Simulation summary

Task: estimate the PBEsol ΔSCF on r²SCAN+rVV10 geometries result for a surface Rh atom (bonded to 9 Rh, and to O of the adsorbate; 0.1 Å above the adsorbate-free surface's top heavy atom; one of 6 alike) beside the adsorbed product of the step O2 → O* + O* (O2 dissociates at its O-O bond) on clean Rh(111) surface (coverage 1.01 per nm²) (remark: the product may have lower forms).
Answer: E_B(Rh 3d5/2) (E_F = 0, calibrated to one experimental line) 307.13 eV and Rh 3d5/2 BE shift from the substrate signal -0.09 eV